Computed values

LDA gives Al2AsP (P3m1) an a-axis length of 3.919 Å and a unit-cell parameter c of 19.20 Å.
PET-OMat-S (machine-learned potential) predicts that TiWNi4 (C2/m) has a Voigt–Reuss–Hill shear modulus of 77.16 GPa and an aggregate Young's modulus Y (VRH) of 205.5 GPa.
r²SCAN predicts that ordered Sn₀.₅Si₂Ge₁.₅C (No. 8) has an a-axis length of 12.22 Å, a b-axis lattice constant of 3.660 Å and a unit-cell parameter c of 9.003 Å.
PBE+D3(BJ) predicts that a substitutional P impurity at the Se site (PSe) (3-fold site) in rhombohedral Bi₂Se₃ (16.7% P) has a calculated widest gap in the density of states around EF of 0.458 eV and a calculated energy of the lowest unoccupied state relative to the highest occupied state of 0.000 eV. In experiments on undoped Bi2Se3 (tetradymite, R-3m), the band gap is 0.27 eV (298 K).